Crystal; Symmetry; Case; Method; Result
Rb2MoOCl5; I4mm; on the lattice of K2MoOCl5; PBEsol+DMFT; "largest long-lived d-shell local moment in the paramagnetic state 0.926 μB; highest instantaneous on-site magnetic moment of the d electrons 1.733 μB"
Ti2Pd3; Cmcm, no. 63; -; PBEsol+DMFT; "largest long-lived d-shell local moment in the paramagnetic state 0.196 μB; highest instantaneous on-site magnetic moment of the d electrons 1.622 μB; quasiparticle mass renormalisation 1.198"
Co3PtAl2; Cm; -; PBEsol+DMFT; "largest long-lived d-shell local moment in the paramagnetic state 0.537 μB; highest instantaneous on-site magnetic moment of the d electrons 1.514 μB; quasiparticle mass renormalisation 1.700"
KTlMnSnI6; R3, no. 146; -; PBEsol+DMFT; "largest long-lived d-shell local moment in the paramagnetic state 4.862 μB; highest instantaneous on-site magnetic moment of the d electrons 4.877 μB"
Cu3Co; Immm, no. 71; -; PBEsol+DMFT; "largest long-lived d-shell local moment in the paramagnetic state 1.253 μB; highest instantaneous on-site magnetic moment of the d electrons 1.684 μB; quasiparticle mass renormalisation 4.003"
NbCo2Pt; P4/mmm, no. 123; in the unit cell of VCo2Pt; PBEsol+DMFT; "largest long-lived d-shell local moment in the paramagnetic state 0.258 μB; highest instantaneous on-site magnetic moment of the d electrons 1.715 μB; quasiparticle mass renormalisation 1.492"
Co2Au3In2Bi; Pmm2; at 4 GPa; PBEsol+DMFT; "largest long-lived d-shell local moment in the paramagnetic state 1.020 μB; highest instantaneous on-site magnetic moment of the d electrons 1.616 μB; quasiparticle mass renormalisation 2.791"
CoNi3Cu4; I4/mmm; at 15 GPa; PBEsol+DMFT; "largest long-lived d-shell local moment in the paramagnetic state 1.221 μB; highest instantaneous on-site magnetic moment of the d electrons 1.660 μB; quasiparticle mass renormalisation 2.771"